Computed values

With DFT-r2SCAN, we obtain for cubic MgHfPtZn in F-43m, No. 216 ((001) biaxial strain, ε = +1.5%) (remark: without LO-TO splitting) a highest-frequency Γ mode without LO–TO splitting of 278 1/cm.